{"formula": "wurtzite AlN", "sg": "P63mc", "case": "Fe on Al's site, charge 0, spin 5/2, about C3v symmetry, nucleus: Al with 4 N at 1.88 to 1.90 Å, 3.12 Å from the atom with the most spin, mean of 9 alike", "xc": "PBEsol on HSE06 geometries", "²⁷Al CQ [MHz]": 1.72, "spin density integrated over the atom's Voronoi cell [electrons]": 0.015}
{"formula": "α-Al2O3", "sg": "R-3c", "case": "Ru interstitial defect, charge +1, spin 1/2, about Ci symmetry, nucleus: Al with 6 O at 1.84 to 1.97 Å, 3.67 Å from the atom with the most spin, mean of 2 alike", "xc": "r2SCAN on HSE06 geometries", "remark": "the sign means little, as η is near 1", "²⁷Al CQ [MHz]": -2.32}